Simulation summary

At the HISS level, a C interstitial in monoclinic HfO2 (space group P21/c) (M_tot = 0 μ_B at q = +4, M_tot = 1 μ_B at q = +3, metastable state at q = +3) (remark: one charge is never the lowest (negative U); the host also self-traps holes; such values missed their lab check) shows a free-to-bound emission linewidth at 0 K (hole capture in charge state +3) of 0.56 eV.